Al8N2AsP3Sb2 [C2], with the lattice vectors of Ga8N2AsP3Sb2 by HSE => onset of strong absorption (10 per μm) 2.560 eV, reflectance at 589 nm 29.96 %, refractive index at 589 nm 3.419, extinction coefficient at 589 nm 0.007, refractive index at 193 nm 1.817, extinction coefficient at 193 nm 2.531
HSbS2 [C2/m] by SCAN+rVV10 => onset of strong absorption (10 per μm) 2.460 eV, reflectance at 589 nm 31.16 %, refractive index at 589 nm 3.498, extinction coefficient at 589 nm 0.304, refractive index at 193 nm 1.264, extinction coefficient at 193 nm 1.638
beta-copper gallium oxide, -2.4% strain along the [001] axis, no transverse cell relaxation by r²SCAN => onset of strong absorption (10 per μm) 2.256 eV, reflectance at 589 nm 15.86 %, refractive index at 589 nm 2.219, extinction coefficient at 589 nm 0.433, refractive index at 193 nm 1.905, extinction coefficient at 193 nm 0.672
Au2AgK2FrP2 [C2/m] by r²SCAN => onset of strong absorption (10 per μm) 1.897 eV, reflectance at 589 nm 31.85 %, refractive index at 589 nm 3.450, extinction coefficient at 589 nm 0.667, refractive index at 193 nm 1.296, extinction coefficient at 193 nm 1.111